First-principles data

PBEsol gives a (010)-oriented surface of Co-Ni-Al compound CoNiAl3 in Imm2 (5.5 Å film) a work function φ of 4.49 eV.
HSE06 predicts that a (010)-oriented surface of Y-Sc-Ir compound YScIr in Pnma (12.7 Å film) has a work function φ of 3.22 eV.
r2SCAN predicts that a (11-20)-oriented surface of Sr-Mg-Zn compound SrMgZn2 in R-3m (6.9 Å film) has a work function φ of 3.58 eV.
vdW-DF2 gives a (10-11)-oriented surface of Hf-Zn compound Hf6Zn7 in R-3m (8.8 Å film) a work function φ of 3.37 eV.